First-principles data

With transition-state theory on optB88-vdW//r²SCAN+rVV10, we obtain for the reaction C5H7N2* + H2 → IMe + H* at a full inhibitor layer of 1,3-dimethylimidazol-2-ylidene (bound by IMe → C5H7N2* + ½ H2; 3.8 per nm²) on Ru(0001) (clean surface) (surface cell area 1.57 nm², p = 10 Pa) (remark: r2SCAN+rVV10 missed its lab check on layers' densities and losses; a barrierless path may exist; the saddle may be that of another motion) a kB T² d ln k/dT for the reaction from the adsorbed state at 250 °C of 0.55 eV, a log10(k/s⁻¹) from the adsorbed state at 250 °C of 4.7, a log kb (base 10, backward reaction, s⁻¹) at 250 °C of 7.8 and a log10 of the reactive uptake coefficient at 250 °C of -10.6. With transition-state theory on r²SCAN+rVV10, we obtain for the reaction Mo(CO)6 → Mo(CO)5* + CO* at a full inhibitor layer of 2,2,6,6-tetramethyl-3,5-heptanedione (enol) (bound by Hthd → C11H19O2* + ½ H2; 1.7 per nm²) on clean TiN(100) surface (surface cell area 1.78 nm², p = 10 Pa) (remark: not checked against measurements; an unconfirmed saddle; its electronic state is in doubt; with estimated vibrations) a kB T² d ln k/dT for the reaction from the adsorbed state at 250 °C of 0.45 eV, a log10 of the forward prefactor in s⁻¹ at 250 °C, with the adsorbed state as the initial state of 10.6, a log10(k/s⁻¹) from the adsorbed state at 250 °C of 6.2 and a log10 of the site-normalized forward reaction rate in s⁻¹ at 250 °C, treating the reaction as irreversible of -2.3. With transition-state theory on r²SCAN+rVV10, we obtain for the reaction Ru(acac)3 → Ru(acac)2* + acac* (Ru(acac)3 = tris(acetylacetonato)ruthenium) on Cu(111) (clean surface) (surface cell area 1.48 nm², p = 10 Pa) (remark: this method missed its lab check on sticking probabilities; a lower, reacted state exists; the saddle may be that of another motion) a kB T² d ln k/dT for the reaction from the adsorbed state at 250 °C of 0.41 eV, a log10 of the forward prefactor in s⁻¹ at 250 °C, with the adsorbed state as the initial state of 12.6, a log10(k/s⁻¹) from the adsorbed state at 250 °C of 8.7, a log kb (base 10, backward reaction, s⁻¹) at 250 °C of 2.2 and a log10 of the site-normalized forward reaction rate in s⁻¹ at 250 °C, treating the reaction as irreversible of 2.9. Calculations on the reaction O-H* + ZrCl4 → O-ZrCl3* + HCl at a full inhibitor layer of aniline (bound by aniline + OH* → C6H6N* + H2O; 4.2 per nm²) on amorphous HfO2 surface bearing 6.7 OH groups per nm² (surface cell area 1.19 nm², p = 10 Pa) with transition-state theory on ωB97M-V//r²SCAN+rVV10 (remark: not checked against measurements; one patch of a glass that a learned potential made; with estimated vibrations) yield a kB T² d ln k/dT for the reaction from the adsorbed state at 250 °C of 0.97 eV, a log10(k/s⁻¹) from the adsorbed state at 250 °C of 3.8, a log kb (base 10, backward reaction, s⁻¹) at 250 °C of 0.8 and a log10 of the reactive uptake coefficient at 250 °C of -8.0. With transition-state theory on r²SCAN+rVV10, we obtain for the reaction MoCl5 → MoCl5* (between the inhibitors) at a full inhibitor layer of FC6H4NH2 (bound by FC6H4NH2 → C6H5NF* + ½ H2; 2.7 per nm²) on W(110) (clean surface) (surface cell area 1.48 nm², p = 10 Pa) (remark: not checked against measurements; each molecule is taken to wait as the bound ion; from a constrained structure, not a true saddle; the adsorbed precursor is ionized, so this holds only at about one per cell; the inhibitors move aside, over an unknown barrier; the top may be a constrained point on the way into the layer; with estimated vibrations) a kB T² d ln k/dT for the reaction from the adsorbed state at 400 °C of 1.48 eV, a log10 of the forward prefactor in s⁻¹ at 400 °C, with the adsorbed state as the initial state of 11.8 and a log10(k/s⁻¹) from the adsorbed state at 400 °C of 0.7. Calculations on the reaction [C4H9S]* + Hf(NMe2)4 → NMe2* + [C4H9S]Hf(NMe2)3 (Hf(NMe2)4 = tetrakis(dimethylamido)hafnium) at a full inhibitor layer of butanethiol (bound by BuSH + OH* → C4H9S* + H2O; 5.8 per nm²), less one molecule per cell, on hydroxylated (0001) face of hexagonal La2O3 at an areal OH density of 10.0 nm⁻² (surface cell area 1.20 nm², p = 10 Pa) with transition-state theory on ωB97M-V//r²SCAN+rVV10 (remark: not checked against measurements; from a constrained structure, not a true saddle; other bonds change too; the slab has a lower form; the surface has many forms, and lower ones may exist; with estimated vibrations) yield a kB T² d ln k/dT for the reaction from the adsorbed state at 250 °C of 3.96 eV, a log10(k/s⁻¹) from the adsorbed state at 250 °C of -31.0 and a log10 of the reactive uptake coefficient at 250 °C of -42.7. Calculations on the reaction CCTBA → Co2(CO)5(C6H10)* + CO (CCTBA = dicobalt hexacarbonyl tert-butylacetylene) on methylated amorphous SiO2 (a model of SiOCH), with 2.8 Si-CH3 and 1.4 OH per nm² (1.45 nm² cell, gas at 10 Pa) with transition-state theory on rev-vdW-DF2//r²SCAN+rVV10 (remark: this method missed its lab check on sticking probabilities; from a constrained structure, not a true saddle; one patch of a glass that a learned potential made; the slab may have a lower form; with estimated vibrations) yield a kB T² d ln k/dT for the reaction from the adsorbed state at 250 °C of 1.52 eV, a log10(k/s⁻¹) from the adsorbed state at 250 °C of -3.3 and a log10 of the reactive uptake coefficient at 250 °C of -16.5.